{"formula": "ZnCd₄SeTe₄", "sg": "I4̄m2, #119", "case": "neutral Te(Cd) (next to 2 Se and 2 Te), 30-atom cell", "xc": "r2SCAN", "net magnetic moment of the simulation cell (spin only) [μ_B]": 2, "largest local spin magnetic moment μ_spin [μ_B]": 0.678}
{"formula": "InLaSr₂Te₄", "sg": "P2/m, #10", "case": "neutral V(Sr) (site 1 of 2), 32-atom cell", "xc": "WC", "remark": "doubtful: the moment doesn't fit the electron count, so bands are partly filled on this k-mesh", "net magnetic moment of the simulation cell (spin only) [μ_B]": 0.697, "largest local spin magnetic moment μ_spin [μ_B]": 0.098}
{"formula": "HgCdMg₂Te₄", "sg": "Amm2, #38", "case": "neutral V(Mg), 32-atom cell", "xc": "r2SCAN", "remark": "doubtful: the moment doesn't fit the electron count, so bands are partly filled on this k-mesh", "net magnetic moment of the simulation cell (spin only) [μ_B]": 1.538, "largest local spin magnetic moment μ_spin [μ_B]": 0.203}
{"formula": "CuSiF₆", "sg": "P1̄, #2", "case": "O(F) (site 1 of 3), 4.17% O", "xc": "PBEsol", "net magnetic moment of the simulation cell (spin only) [μ_B]": 5, "largest local spin magnetic moment μ_spin [μ_B]": 0.801}
{"formula": "NbGaBa₂O₆", "sg": "P4/mmm, #123", "case": "neutral V(Ba), 30-atom cell", "xc": "PBEsol", "remark": "doubtful: the moment doesn't fit the electron count, so bands are partly filled on this k-mesh", "net magnetic moment of the simulation cell (spin only) [μ_B]": 1.493, "largest local spin magnetic moment μ_spin [μ_B]": 0.244}
{"formula": "RbCsBr₂F₂", "sg": "I4mm, #107", "case": "Ba(Rb), 1 in 5", "xc": "r2SCAN", "net magnetic moment of the simulation cell (spin only) [μ_B]": 1, "largest local spin magnetic moment μ_spin [μ_B]": 0.444}
{"formula": "HoOH", "sg": "F-43m", "case": "N substituting for O, 25% N", "xc": "PBEsol", "remark": "doubtful", "net magnetic moment of the simulation cell (spin only) [μ_B]": 16.24, "largest local spin magnetic moment μ_spin [μ_B]": 3.871}
{"formula": "SnGe₁₂Si₃", "sg": "Pm, #6", "case": "In(Ge) (site 12 of 12), 1 in 24", "xc": "LDA", "remark": "doubtful", "net magnetic moment of the simulation cell (spin only) [μ_B]": 0.000, "largest local spin magnetic moment μ_spin [μ_B]": 0.000}
{"formula": "FeTlF₆", "sg": "R3̄, #148", "case": "neutral Liᵢ, 32-atom cell", "xc": "vdW-DF-cx", "net magnetic moment of the simulation cell (spin only) [μ_B]": 19, "largest local spin magnetic moment μ_spin [μ_B]": 4.051}
{"formula": "Cu₂RbBr₃", "sg": "Cmcm, #63", "case": "S(Br) (4-fold site), 1 in 12", "xc": "PBEsol", "net magnetic moment of the simulation cell (spin only) [μ_B]": 0.998, "largest local spin magnetic moment μ_spin [μ_B]": 0.137}
{"formula": "TiSrF₆", "sg": "Fm3̄m, #225", "case": "Bi(Ti), 1 in 4", "xc": "PBEsol", "net magnetic moment of the simulation cell (spin only) [μ_B]": 1, "largest local spin magnetic moment μ_spin [μ_B]": 0.236}
{"formula": "chalcopyrite CdGeAs₂", "case": "Zr(Cd), 1 in 8", "xc": "mBEEF", "net magnetic moment of the simulation cell (spin only) [μ_B]": 1.926, "largest local spin magnetic moment μ_spin [μ_B]": 0.874}
{"formula": "HgMg₃Se₄", "sg": "Pmn2₁, #31", "case": "Bi(Hg), 1 in 4", "xc": "PBEsol+U", "net magnetic moment of the simulation cell (spin only) [μ_B]": 0.927, "largest local spin magnetic moment μ_spin [μ_B]": 0.274}
{"formula": "TiTl₃OF₅", "sg": "P1, #1", "case": "neutral V(Tl) (site 3 of 3), 30-atom cell", "xc": "r2SCAN", "net magnetic moment of the simulation cell (spin only) [μ_B]": 1, "largest local spin magnetic moment μ_spin [μ_B]": 0.233}
{"formula": "AuKRbP", "sg": "Ama2, #40", "case": "Si(P), 1 in 8", "xc": "r2SCAN", "net magnetic moment of the simulation cell (spin only) [μ_B]": 1, "largest local spin magnetic moment μ_spin [μ_B]": 0.214}
{"formula": "Al₂Ru", "sg": "I4/mmm, #139", "case": "Pd(Al), 25% Pd", "xc": "r2SCAN", "remark": "doubtful", "net magnetic moment of the simulation cell (spin only) [μ_B]": 0.244, "largest local spin magnetic moment μ_spin [μ_B]": 0.107}
{"formula": "A15 Cr3Rh", "sg": "Pm-3n", "case": "Hf substituting for Rh, 12.5% Hf", "xc": "PBEsol", "remark": "doubtful", "net magnetic moment of the simulation cell (spin only) [μ_B]": 1.863, "largest local spin magnetic moment μ_spin [μ_B]": 0.128}
{"formula": "V₂CaO₆", "sg": "C2/m, #12", "case": "C(O) (site 3 of 3), 1 in 18", "xc": "PBEsol", "net magnetic moment of the simulation cell (spin only) [μ_B]": 1.998}
{"formula": "monoclinic double perovskite HfLa₂MgO₆", "case": "N(O) (site 1 of 3), 1 in 24", "xc": "r2SCAN", "net magnetic moment of the simulation cell (spin only) [μ_B]": 1, "largest local spin magnetic moment μ_spin [μ_B]": 0.691}
{"formula": "B2 AlRh", "sg": "Pm3̄m, #221", "case": "Mo(Al), 1 in 16", "xc": "SOGGA", "remark": "doubtful", "net magnetic moment of the simulation cell (spin only) [μ_B]": 2.007}
{"formula": "monoclinic NbAlO₄", "case": "Ir(Nb), 25% Ir", "xc": "r2SCAN", "net magnetic moment of the simulation cell (spin only) [μ_B]": 2}
{"formula": "Ga₃In₄Sb₇", "sg": "Cm, #8", "case": "neutral Sb(Ga) (site 1 of 3), 42-atom cell", "xc": "r2SCAN", "remark": "doubtful", "net magnetic moment of the simulation cell (spin only) [μ_B]": 0.444, "largest local spin magnetic moment μ_spin [μ_B]": 0.067}
{"formula": "Fe₂KRbSe₄", "sg": "C2, #5", "case": "Sb(Se) (5-fold site), 1 in 16", "xc": "r2SCAN+rVV10", "net magnetic moment of the simulation cell (spin only) [μ_B]": 1, "largest local spin magnetic moment μ_spin [μ_B]": 3.400}
{"formula": "B3 BeTe", "case": "Ir(Be), 1 in 27", "xc": "PBEsol", "remark": "doubtful: the moment doesn't fit the electron count, so bands are partly filled on this k-mesh", "net magnetic moment of the simulation cell (spin only) [μ_B]": 1.25, "largest local spin magnetic moment μ_spin [μ_B]": 0.485}
{"formula": "α-AlAgO₂", "case": "Ni(Al), 14.3% Ni", "xc": "LDA+U", "net magnetic moment of the simulation cell (spin only) [μ_B]": 1, "largest local spin magnetic moment μ_spin [μ_B]": 1.191}
{"formula": "zircon-type ScVO4", "sg": "I41/amd", "case": "Te substituting for Sc, 1 in 8", "xc": "PBEsol", "net magnetic moment of the simulation cell (spin only) [μ_B]": 1, "largest local spin magnetic moment μ_spin [μ_B]": 0.595}
{"formula": "NiRu₃Mo₂", "sg": "P6̄m2, #187", "case": "W(Mo), 12.5% W", "xc": "r2SCAN", "remark": "doubtful", "net magnetic moment of the simulation cell (spin only) [μ_B]": 3.254}
{"formula": "BiCu₂La₃O₈", "sg": "P4mm, #99", "case": "Co(Cu) (site 1 of 2), 1 in 4", "xc": "LDA", "remark": "doubtful", "net magnetic moment of the simulation cell (spin only) [μ_B]": 0.000}
{"formula": "ZrCaSi₂O₇", "sg": "C2, #5", "case": "Sb(Si), 1 in 6", "xc": "AM05", "net magnetic moment of the simulation cell (spin only) [μ_B]": 1, "largest local spin magnetic moment μ_spin [μ_B]": 0.220}
{"formula": "Sc₂KRbS₄", "sg": "P6̄m2, #187", "case": "Ca(Sc), 1 in 8", "xc": "mBEEF", "remark": "doubtful: the moment doesn't fit the electron count, so bands are partly filled on this k-mesh", "net magnetic moment of the simulation cell (spin only) [μ_B]": 0.502, "largest local spin magnetic moment μ_spin [μ_B]": 0.044}
{"formula": "high-pressure clinoenstatite (MgSiO₃)", "case": "Ag(Si), 1 in 8", "xc": "PBEsol", "net magnetic moment of the simulation cell (spin only) [μ_B]": 1, "largest local spin magnetic moment μ_spin [μ_B]": 0.481}
{"formula": "ilmenite TiNiO₃", "case": "Sc(Ni), 12.5% Sc", "xc": "r2SCAN+rVV10", "remark": "not the ground state", "net magnetic moment of the simulation cell (spin only) [μ_B]": 13, "largest local spin magnetic moment μ_spin [μ_B]": 1.628}